DFT results

Cs₂SrSnGeSe₄ [Cm, #8]; DFT-LDA (remark: doubtful: it includes the strain energy of another functional's geometry); mixing enthalpy with respect to C2/m Cs₂SrSn₂Se₄ and C2/m Cs₂SrGe₂Se₄: -4.437 meV per atom